- Al2GaB3N6 (P-6m2): rVV10 formation energy -0.30 eV/atom
- TiPtS4 (P2/m): PET-OMat-S+D3(BJ) (machine-learned potential) formation energy -0.87 eV/atom
- Al2CuCo (P4/mmm): PBE formation energy -0.41 eV/atom
- Y2BAlN4 (Pmm2): LDA formation energy -1.17 eV/atom
- Ta2RuFe (P4/mmm): PBE formation energy -0.26 eV/atom
- MgHg7S6Se2 (P3m1): PET-MAD-S 1.6 (machine-learned potential) formation energy -0.41 eV/atom
- Co2PtMn (Pmmm): LAK (remark: not the ground state; doubtful: it includes the strain energy of another functional's geometry) formation energy 0.11 eV/atom
- FeMnNa2F6 (C2/m): PBE (remark: not the ground state) formation energy -2.36 eV/atom
- MgH2SO5 (C2/c): PW91 (remark: doubtful: it includes the strain energy of another functional's geometry) formation energy -1.68 eV/atom [observed: formation enthalpy -1602.1 kJ/mol (kieserite, 298 K)]
- Ta3SiC4 (P-43m): PBEsol formation energy 0.14 eV/atom
- SrMgI4 (R-3m): PBE formation energy -1.28 eV/atom
- Hf2MoMnAl2 (Amm2): PBE formation energy -0.34 eV/atom
- KLaNb2O6 (P4/mmm): PBEsol formation energy -2.87 eV/atom
- skutterudite cobalt triarsenide: SevenNet-0 (machine-learned potential) formation energy -0.29 eV/atom
- SnGeP2 (I-42d): PBEsol formation energy 0.13 eV/atom
- In2Ag (I4/mmm), initial structure: I4/mmm: PET-OMat-S (machine-learned potential) formation energy 0.01 eV/atom